First-principles data

* ZrMo3Te8 in No. 6, In substitutional on Mo (In_Mo) (site 2 of 3), sublattice concentration 1/6: rVV10 substitution energy 1.2 eV
* (110)-oriented zinc blende iron mononitride surface in No. 216, thickness t = 5.9 Å: r²SCAN (remark: doubtful) electron affinity 4.9 eV
* Re2AlB2 in Cmmm: LDA formation energy -0.2 eV per atom
* cotunnite (lead chloride) in No. 62, (010) surface plane, thickness t = 9.0 Å: HSE06@PBE computed smallest direct gap 4.499 eV; vs experiment: bulk PbCl2 (orthorhombic, Pnma): band gap 4.86 eV (5 K, from n=1 and n=2 excitons, assumed hydrogenic, exciton series)
* ordered Al0.625Ga0.375Te0.5Se0.5, neutral Se monovacancy (V_Se) (site 2 of 3) in a sheet, 32-atom cell, chemical potentials of the pure elements: GGA-PBE (remark: doubtful: it includes the strain energy of another functional's geometry) formation energy 3.2 eV
* ordered Sn0.25Si0.25Ge0.5 in No. 156: SCAN density of states within about 0.4 eV of the Fermi level 0.057 states/eV per atom
* TaSiC2 in No. 156: optB88-vdW density of states within about 0.4 eV of the Fermi level 0.411 states/eV per atom
* ZrSeTe in No. 156, 2D form, 2-layer slab: rev-vdW-DF2 (remark: doubtful) work function 5.2 eV
* Ti2RuAl in No. 123: MACE-MPA-0 (machine-learned potential) formation energy -0.5 eV per atom
* ordered TiGe0.5Si1.5 in No. 3, Nb substitutional on Ti (Nb_Ti) (next to 2 Ge and 8 Si), 6.25% Nb doping: r²SCAN density of states within about 0.4 eV of the Fermi level 0.307 states/eV per atom
* BiTaN2S in No. 187, Pb substitutional on Bi (Pb_Bi), 25% Pb doping: r²SCAN density of states within about 0.4 eV of the Fermi level 0.219 states/eV per atom
* InGaAlSb3 in No. 156, Pb substitutional on In (Pb_In), ε_biaxial = +1%, strain plane (0001) in the ordered-cell basis, doping level 1/4: PET-MAD-S 1.6 (machine-learned potential) substitution energy 0.8 eV
* AuSn2 in Pbca, (100) surface, 10.4 Å film: GGA-PBEsol mean distance to the nearest neighbour 2.779 Å, distance between the film's outermost nuclei 8.877 Å, shortest distance between two atoms 2.744 Å
* lithium gallium telluride (LiGaTe2) in No. 115, neutral native Te interstitial (Te_i), 32-atom cell, chemical potentials of the pure elements: GGA-PBEsol formation energy 1.1 eV
* HfMoN2 in No. 187: PET-OMAD-S (machine-learned potential) bulk modulus 240 GPa
* Li2AgAl3O6 in No. 12, neutral Li-on-Al antisite (Li_Al) (site 1 of 2), 36-atom cell, chemical potentials of the pure elements: SCAN (remark: doubtful: it includes the strain energy of another functional's geometry) formation energy 5.0 eV